Simulation summary

MACE-MPA-0+D3(BJ) (machine-learned potential) predicts that BeCd$_3$O$_4$ (beryllium cadmium oxide) (#156) (remark: without LO-TO splitting) has a top zone-centre optical mode of 918 cm^-1.
GGA-PBE gives the Fe-Ru compound FeRu (#123) (uniaxial [100] strain of -0.5%) (remark: doubtful; without LO-TO splitting) a top zone-centre optical mode of 155 cm^-1.
Stillinger-Weber (force field) gives a two-dimensional (2D) nanosheet of MoTe$_2$ (molybdenum telluride) (biaxial in-plane strain ε = -0.5%) (remark: without LO-TO splitting) a top zone-centre optical mode of 331 cm^-1.
MACE-MPA-0 (machine-learned potential) gives the Fe-Co-Pt compound Fe$_2$CoPt (#65) (remark: without LO-TO splitting) a top zone-centre optical mode of 256 cm^-1.
PET-OMAD-S+D3(BJ) (machine-learned potential) gives Zn$_3$Se$_2$Te (#186) (remark: without LO-TO splitting) a top zone-centre optical mode of 245 cm^-1.
GGA-PBEsol gives ordered Sc$_{0.75}$Al$_{0.25}$N (#65) (+1.6% biaxial strain parallel to (001)) (remark: without LO-TO splitting) a top zone-centre optical mode of 673 cm^-1.
LDA gives HfSSe (#156) (uniaxial [0001] strain of +4.5%) (remark: without LO-TO splitting) a top zone-centre optical mode of 305 cm^-1.
PET-OMat-S (machine-learned potential) gives V$_2$ScN$_2$Cl (#187) (remark: without LO-TO splitting) a top zone-centre optical mode of 495 cm^-1.